Calculations on ligand dissociation Rh(CF3C(O)CC(CF3)O)(CO)2* → Rh(CO)2* + CF3C(O)CC(CF3)O* on the (211) facet of Rh with harmonic transition-state theory on rev-vdW-DF2 (remark: this method missed its lab check on barriers; the barrier may be too low, as DFT didn't follow the whole path) yield a log10 k_f(200 °C) in s⁻¹ of 5.1, a log10 k_f(300 °C) in s⁻¹ of 6.5, a log10 k_f(400 °C) in s⁻¹ of 7.5 and a 300 °C reverse rate constant per site at unit coverages, log10(k/s⁻¹) of 7.0.

With harmonic transition-state theory on optB88-vdW//rev-vdW-DF2, we obtain for the reaction Ir(MeCp)(cod)* → Ir(cyclo[C(CH2)CHCHCHCH])(cod)* + H* on Ir(211) precovered with 7.7 NH per nm² (1.82 nm² cell, cod: 1,5-cyclooctadiene) (remark: the same calculation in rev-vdW-DF2 missed its lab check on clean surfaces' barriers; may be too fast, as any rise to the separated fragments isn't counted) a log10 k_f(200 °C) in s⁻¹ of -1.8, a log10 k_f(300 °C) in s⁻¹ of 0.7, a log10 k_f(400 °C) in s⁻¹ of 2.5 and a log10 of the reactive sticking coefficient at 300 °C, neglecting site blocking by the layer of -6.5.